DFT results

ZnGeAsP (Cc, no. 9)
functional: r2SCAN meta-GGA
remark: signs depend on the cell's orientation
electronic term of the EO tensor element r23: -3.73 pm/V
electronic term of the EO tensor element r13: 3.74 pm/V
electronic term of the EO tensor element r42: -3.63 pm/V
electronic term of the EO tensor element r51: 3.61 pm/V
electronic term of the EO tensor element r11: -0.73 pm/V
electronic term of the EO tensor element r21: 0.12 pm/V